Calculated properties

Formula & Space group & Theory & Remark & Bulk modulus [GPa] \\
\hline
Ta$_2$PtAl$_3$ & P6$_3$/mmc & EAM (force field) & doubtful: it relaxed to a cell whose proportions differ from the given one's by over 8% & 134 \\